Calculations on the (1 0 0) surface of AgCuHf4 (#12) (17.0 Å thick layer) with PBEsol yield a surface energy of 2.85 J/m².
With HSE06@PBE, we obtain for the (0 0 1) surface of Ba2HfO4 (#139) (20.4 Å thick layer) a theoretical smallest direct gap of 4.227 eV.
With PET-OMat-S (machine-learned potential), we obtain for the (1 0 0) surface of Pb5Se3Te2 (#12) (6.4 Å thick layer) a surface energy of 0.37 J/m².
With RPBE+D3, we obtain for the (1 0 0) surface of CaO2Pb (#51) (9.8 Å thick layer) an ionization potential of 3.23 eV.
With rev-vdW-DF2, we obtain for the (11-20) surface of hexagonal molybdenum phosphide (8.0 Å thick layer) (remark: doubtful: it includes the strain energy of another functional's geometry) a surface energy of 2.76 J/m².
With PBEsol, we obtain for CoCuNi (#12) a theoretical band gap of 0.00 eV.
With PBEsol, we obtain for C3Ge2Si3Sn2 (#160) a lattice constant a of 3.588 Å and a lattice constant c of 44.81 Å.
With PBEsol, we obtain for the neutral titanium self-interstitial in Ag2O24P6TeTi3 (#146) (periodic cell with 36 atoms) a largest shift of a host atom of 0.839 Å.